DFT results

According to DFT-r2SCAN, Li4CdIn2GeTe2S6 (space group P2) has an atomic volume of 24.2 Å³ per atom. At the HSE06+D3 level, SnHfS$_4$ (space group #10) shows an atomic volume of 21.7 Å³ per atom. According to DFT-r2SCAN, Ta14AuS2 (space group R-3) has an atomic volume of 17.3 Å³ per atom. At the SCAN level, V$_3$Ti$_2$Sr$_6$O$_{16}$ (space group #139) shows an atomic volume of 11.9 Å³ per atom. At the DFT-r2SCAN level, Cs3Pd2 (space group R-3) shows an atomic volume of 44.2 Å³ per atom. At the DFT-HSE06 level, In$_2$B$_3$N$_3$Se$_3$ (space group #3) shows an atomic volume of 26.6 Å³ per atom. At the DFT-r2SCAN level, BiSr$_2$LiSe (space group #129) shows an atomic volume of 30.3 Å³ per atom. According to DFT-HSE06, ordered Ba$_{0.5}$Sr$_{0.5}$AlGeN$_3$ (space group #7) has an atomic volume of 13.4 Å³ per atom. At the DFT-r2SCAN level, Pt$_6$NiCoMn$_8$ (space group #63) shows an atomic volume of 14.1 Å³ per atom. According to DFT-r2SCAN, ZnBe$_2$Na$_3$P$_3$ (space group #189) has an atomic volume of 18.3 Å³ per atom. At the DFT-r2SCAN level, TaGaLuBaN$_3$ (space group #63) shows an atomic volume of 17.1 Å³ per atom. According to DFT-r2SCAN, Ca2Mg3Au9 (space group C222) has an atomic volume of 19.5 Å³ per atom.